First-principles data

lithium niobite (LiNbO2) by RPA@r²SCAN => formation energy -2.57 eV per atom
Hg6ZnS2Se5 in #160 by r²SCAN+SOC (remark: doubtful: it includes the strain energy of another functional's geometry) => formation energy -0.34 eV per atom
Ta3TiC2Sn2 in P3m1 by DFT (r2SCAN) => formation energy -0.52 eV per atom
Cd3HgSSe3 in #6 by DFT (PBEsol) => formation energy -0.48 eV per atom
Ti6PdAg in Pm-3 by hybrid DFT (HSE06) (remark: doubtful: it includes the strain energy of another functional's geometry) => formation energy -0.14 eV per atom
V2Mo in #69 by PET-OMat-S (machine-learned potential) => formation energy -0.06 eV per atom
NbTiRuC in #187 by SCAN+rVV10 => formation energy -0.57 eV per atom
MgCuZnCdSe4 in #82 by DFT (r2SCAN) => formation energy -0.74 eV per atom
SrMgBiH in P4/nmm by DFT (r2SCAN) => formation energy -0.73 eV per atom
GeSi6C in #156 by hybrid DFT (HSE06) => formation energy 0.32 eV per atom
Zn2RuGa3 in R-3m by hybrid DFT (HSE06) (remark: doubtful: it includes the strain energy of another functional's geometry) => formation energy -0.13 eV per atom
monoclinic zinc tungstate by RPA@r²SCAN => formation energy -2.09 eV per atom; vs expt.: formation enthalpy = -293 kcal/mol, or -2.12 eV/atom (298 K)
antiperovskite Mn3ZnN by DFT (PBEsol) => formation energy -0.30 eV per atom
Fe6BSiGe in #174 by r²SCAN-L (remark: doubtful: it includes the strain energy of another functional's geometry) => formation energy -0.21 eV per atom
CsInSe2 in #119 by WC => formation energy -0.98 eV per atom
MgAl2Si2 in #164 by PET-OMAD-S (machine-learned potential) => formation energy -0.01 eV per atom
NiAu2In in #123 by hybrid DFT (HSE06) (remark: doubtful: it includes the strain energy of another functional's geometry) => formation energy -0.09 eV per atom
Lu2Y2GaN5 in #166 by DFT (PBEsol) => formation energy -1.48 eV per atom
LaSn in #63 by hybrid DFT (HSE06) => formation energy -0.95 eV per atom
Sr2PtAgN in #123 by PET-OMAD-S (machine-learned potential) => formation energy -0.52 eV per atom
BaAg2SiSeS3 in #8 by DFT (r2SCAN) => formation energy -1.05 eV per atom
MnAl2Si in P63/mmc by DFT (r2SCAN) => formation energy -0.20 eV per atom
Al4LaY in #216 by DFT-LDA => formation energy -0.51 eV per atom
AlIn3Te4 in Pm-3m by hybrid DFT (HSE06) => formation energy -0.28 eV per atom
CdPb3Sn2Se4Te2 in #5 by DFT (r2SCAN) => formation energy -0.51 eV per atom
zinc tantalate in #44 by r²SCAN+D3(BJ) (remark: doubtful: it includes the strain energy of another functional's geometry) => formation energy -2.75 eV per atom
ZnSnS3 in #148 by DFT (r2SCAN) => formation energy -0.61 eV per atom
CuSn4 in Ccce by hybrid DFT (HSE06) => formation energy 0.09 eV per atom
In2Al2NSb3 in #25 by PET-OMat-S (machine-learned potential) => formation energy 0.01 eV per atom
Mo3AlNi2 in #156 by hybrid DFT (HSE06) => formation energy 0.22 eV per atom
ScPdCu4 in #216 by SCAN+rVV10 => formation energy -0.38 eV per atom
Na3HF2 in #71 by r²SCAN+D3(BJ) (remark: doubtful: it includes the strain energy of another functional's geometry) => formation energy -2.09 eV per atom